r2SCAN meta-GGA run on Ag3 Al4 In1 La2 (space group P4̄m2), Cd substitutional on Ag (Cd_Ag) (5-fold site), 1/12 substitution finished: a-axis lattice constant = 4.458 Å, unit cell dimension c = 11.05 Å, mean distance between the dopant and its 5 nearest neighbours = 2.701 Å, relative change in volume per atom = 0.524 %
DFT (PBEsol) run on (010) Li2 S3 Te1 surface (space group P2₁/c), film 17.0 angstroms in thickness finished: ionization potential = 6.27 eV
DFT-LDA run on TlPdF3 (space group Pm-3m) finished: D(E) averaged from about 0.4 eV below to about 0.4 eV above E_F = 0.278 states/eV per atom
HISS run on (001) Ca4 In2 O1 surface (space group I4₁/amd), film 20.5 angstroms in thickness (remark: doubtful: it includes the strain energy of another functional's geometry) finished: surface energy per unit area = 0.80 J m-2
r²SCAN+SOC run on Hf4 Mo1 Si4 W1 (space group P4/m) finished: E_form = -0.78 eV per atom
rev-vdW-DF2 run on Ge3 La1 Ru1 (space group I4mm), neutral La monovacancy (V_La), 25-atom host supercell, chemical potentials taken from the elemental phases (remark: doubtful: it includes the strain energy of another functional's geometry) finished: E_f = 4.99 eV
SG4 run on MgHg2SSe2 (space group Cmc21), Bi substituting for Hg, 1 in 12 (remark: doubtful: it includes the strain energy of another functional's geometry) finished: energy of substitution = 0.80 eV
HSE06 hybrid DFT run on Cs3 H5 Mn1 (space group I4/mcm), neutral Mn monovacancy (V_Mn), 36 atoms per supercell finished: theoretical largest gap near E_F = 1.258 eV, theoretical gap between the highest occupied and lowest unoccupied levels = 0.086 eV, total spin moment per cell = 13 μ_B, largest atomic spin magnetic moment = 3.803 μ_B
HSE06 hybrid DFT run on Br1 F2 I1 Rb2 (space group Cmcm) finished: enthalpy of mixing ΔH_mix from the I4/mmm end members RbIF and RbBrF = -18.63 meV per atom
vdW-DF3-opt2 run on CdGeN₂ (cadmium germanium nitride), (010) thin film, ~14 Å thick, indexed on the ordered crystal's axes finished: ionization potential = 6.09 eV
HSEsol run on Ir1 Mg4 Rh3 (space group R3̄m), neutral Ir monovacancy (V_Ir), 32 atoms per supercell finished: D(E) averaged from about 0.4 eV below to about 0.4 eV above E_F = 0.407 states/eV per atom
vdW-DF-cx run on Cd1 Cl2 F2 Rb2, (100) thin film, thickness ≈ 9 Å, indices referred to the ordered cell, Cu substituted for the outermost Cd finished: magnetic moment = 0.01 μ_B/atom
HSE12+SOC run on (100) Ca1 Cu1 Ge2 Pt1 surface (space group I4̄m2), film 8.4 angstroms in thickness finished: theoretical bandgap = 0.00 eV
r2SCAN meta-GGA run on IrB (space group P-6m2), (11-20) surface, 4.5 Å film finished: D(E) averaged from about 0.2 eV below to about 0.2 eV above E_F = 0.567 states/eV per atom
r2SCAN meta-GGA run on Al1 F6 Mn1 Tl1 (space group P312), O substitutional on F (O_F), 1/18 substitution finished: theoretical largest gap near E_F = 1.523 eV, theoretical gap between the highest occupied and lowest unoccupied levels = 1.523 eV
DFT (PBEsol) run on B1 La1 Ni4 (space group P6/mmm), Ga substitutional on B (Ga_B), 1/6 substitution finished: D(E) averaged from about 0.4 eV below to about 0.4 eV above E_F = 0.601 states/eV per atom
DFT (PBEsol) run on F2 Mg1 Mn1 O8 P2 V1 (space group P1̄), neutral O monovacancy (v_O) (site 3 of 4), 30 atoms per supercell (remark: doubtful) finished: theoretical largest gap near E_F = 0.625 eV
HSEsol run on (010) Ga1 In2 Mg3 surface (space group Cmmm), film 6.8 angstroms in thickness (remark: doubtful) finished: vacuum work function = 3.97 eV
vdW-DF-C09 run on PNO (space group I212121), Si substituting for P, 1 in 12 (remark: doubtful: it includes the strain energy of another functional's geometry) finished: energy of substitution = -0.20 eV
TASK run on (100) Ge2 Ru2 Sr1 surface (space group I4/mmm), film 8.6 angstroms in thickness finished: vacuum work function = 3.63 eV
rVV10 run on Br1 Rh1 Te1 (space group C2/m) finished: hole eff. mass (directional harmonic avg.) = 0.727 m₀, shear modulus (VRH average) = 18.32 GPa, Young's modulus (Voigt–Reuss–Hill average) = 47.28 GPa, Poisson's ratio (Hill) = 0.290
DFT (PBEsol) run on V2MoAu (space group P4/mmm), (110) surface, 4.4 Å film finished: vacuum work function = 4.67 eV
DFT (PBEsol) run on Sb1 Sc2 Se1 (space group R3̄m) finished: a-axis lattice constant = 3.942 Å, unit cell dimension c = 19.58 Å, mass density = 5.497 g/cm^3, ⟨d_NN⟩ = 2.769 Å, minimum distance between any two atoms = 2.735 Å
HSE06 hybrid DFT run on ilmenite-type LiNbO3 (space group R-3), P substituting for O, 1 in 24 (remark: doubtful) finished: theoretical largest gap near E_F = 1.947 eV; vs expt.: undoped LiNbO3 (R3c): optical gap = 3.8 eV (single crystal, approximate, absorption edge at 330 nm)